Computed values

RPBE//rev-vdW-DF2 run on SiCl2I2_ads → SiCl2I_ads + I_ads on silicon-terminated NbSi2(10-12) (remark: the saddle is mainly another motion than the bond's breaking) finished: apparent activation barrier, referenced to the gas-phase reactant = 0.58 eV
ωB97M-V/SMD//B3LYP-D4 run on Si cluster model SiH2(OH)-SiH3 undergoing Si-Si oxidation by aqueous peroxyacetic acid, 3 further explicit waters, etchant at 1 mol/L, multistep oxidation (remark: this method missed its lab check) finished: ΔG‡ component at 25 °C from the electronic energy in vacuum = 22.3 kJ/mol, solvation contribution to the Gibbs free energy of activation (implicit solvent, 25 °C) = 0.0 kJ/mol, contribution of the zero-point energy change to the free energy of activation at 25 °C = 6.7 kJ/mol, thermal enthalpy term ΔH‡_therm of the Gibbs energy of activation at 25 °C = -3.6 kJ/mol, contribution of the entropy of activation to ΔG‡ at 25 °C (−TΔS‡) = 59.2 kJ/mol
ωB97M-V/SMD//B3LYP-D4 run on third intermediate in the aqueous cleavage of the Si-O bond of Si(OSi(OH)3)2F-OSi(OH)3 (a cluster model of SiO2) by water, 3 further explicit waters, in pure water, associative path; at this point: adduct finished: WBI(Si–O_leaving) = 0.31, intrinsic atomic orbital (IAO) charge on the Si center = 1.95 e, charge of the departing O atom in the intrinsic atomic orbital basis = -0.86 e
RPBE//rev-vdW-DF2 run on the reaction NH3* → NH2* + H* on Ru(0001) finished: energy barrier for the surface reaction from the adsorbed initial state = 1.36 eV, apparent activation barrier, referenced to the gas-phase reactant = 0.72 eV